Computed values

DFT (PBE) run on GeO₆Si₂ (I4̄2m) finished: mass per unit volume = 2.12 g/cm^3, decomposition energy (negative if stable) = 22 meV/atom, atomisation energy per atom = 5.88 eV per atom
r²SCAN+rVV10 run on Cs2Te (P63/mmc) finished: mass per unit volume = 4.66 g/cm^3, decomposition energy (negative if stable) = -161 meV/atom, atomisation energy per atom = 2.61 eV per atom; vs lab value: Cs2Te (Pnma): density = 4.3 g/cm³ (pycnometric)
DFT (r2SCAN) run on CaBi2S4 (R-3m) finished: mass per unit volume = 5.32 g/cm^3, decomposition energy (negative if stable) = 25 meV/atom, atomisation energy per atom = 3.62 eV per atom
DFT (r2SCAN) run on NaPdPtZn₃ (P6/mmm) finished: mass per unit volume = 8.42 g/cm^3, decomposition energy (negative if stable) = 27 meV/atom, atomisation energy per atom = 2.99 eV per atom, density of states at the Fermi level = 0.22 per eV per atom
r²SCAN+U+rVV10 run on F₅K₂Mn (C2/c) finished: mass per unit volume = 2.98 g/cm^3, decomposition energy (negative if stable) = -10 meV/atom; vs lab value: F5K2Mn (phase not stated): density = 2.985 g/cm³ (298 K)
DFT (PBE) run on Bi₄LaTi₃ (Fmmm) finished: mass per unit volume = 9.34 g/cm^3, decomposition energy (negative if stable) = -51 meV/atom, atomisation energy per atom = 4.24 eV per atom, density of states at the Fermi level = 0.48 per eV per atom
DFT (r2SCAN) run on CsCeS2 (R-3m) finished: mass per unit volume = 4.36 g/cm^3, decomposition energy (negative if stable) = -156 meV/atom, atomisation energy per atom = 4.77 eV per atom
DFT (r2SCAN) run on Cl₆SnZr (P31c) finished: mass per unit volume = 2.82 g/cm^3, decomposition energy (negative if stable) = -7 meV/atom, atomisation energy per atom = 3.84 eV per atom